Within r2SCAN ΔSCF on HSE06 geometries, a Hf atom (bonded to 6 O at 1.92 to 2.22 Å; 4.0 Å from the defect's centre; 1.7 Å into the monoclinic HfO2 from the interface) at interstitial H (charge +1; 0.5 Å into the amorphous SiO2 from the interface) in a stack of amorphous SiO2 with a monoclinic HfO2(001) overlayer (remark: atoms' shifts narrowly missed their lab check; one small model of the interface; the frozen core made Hf's shifts 21% too large in test molecules) is found to have a Hf 4f CLS vs. the same atom with the defect absent of 0.31 eV.
A substitutional F impurity at the O site next to a substitutional Y impurity at the Hf site in m-HfO2 (charge 0, on the O site with 3 Hf at 2.04 to 2.14 Å, atom: Hf with 6 O at 2.04 to 2.22 Å and 1 F at 2.11 Å, 2.1 Å from the defect) was studied in PBEsol ΔSCF on r2SCAN geometries (remark: such values missed their lab check, which had only other elements; the frozen core may make Hf's shifts 10 to 20% too large), where its Hf 4f BE shift vs. pristine crystal equals 0.27 eV.
A Hf atom (bonded to 6 O at 2.03 to 2.58 Å and 1 N at 2.14 Å; bonded to the added N; 0.8 Å into the orthorhombic Hf0.5Zr0.5O2 from the interface) at an O vacancy with added N (charge +1; 0.6 Å into the orthorhombic Hf0.5Zr0.5O2 from the interface) in a stack of amorphous SiO2 with an orthorhombic Hf0.5Zr0.5O2(100) overlayer was studied in r2SCAN ΔSCF on HSE06 geometries (remark: atoms' shifts narrowly missed their lab check; one small model of the interface; the alloy is an ordered stand-in; includes a wider rearrangement of the stack; the frozen core made Hf's shifts 21% too large in test molecules), where its Hf 4f CLS vs. the same atom with the defect absent equals -0.03 eV.